Calculated properties

Task: estimate the HSE06 result for Ta3CoBi12O28 (P1, #1).
Answer: computed band gap 1.37 eV

Task: estimate the HSE06 result for bixbyite-type Zr2ON2 (Ibca, #73).
Answer: computed band gap 2.74 eV